{"formula": "Ga3Al3B2As8", "sg": "R3m", "xc": "PBEsol", "heat of formation [eV per atom]": -0.14}
{"formula": "Li2ScO6Cl", "sg": "R-3", "xc": "optB88-vdW", "heat of formation [eV per atom]": -1.35}
{"formula": "K3RbAg2Sb2", "sg": "Pm", "xc": "r2SCAN+D4", "remark": "doubtful: it includes the strain energy of another functional's geometry", "heat of formation [eV per atom]": -0.46}
{"formula": "LaNiAl2", "sg": "Cmcm", "xc": "PET-OMat-S (machine-learned potential)", "heat of formation [eV per atom]": -0.58}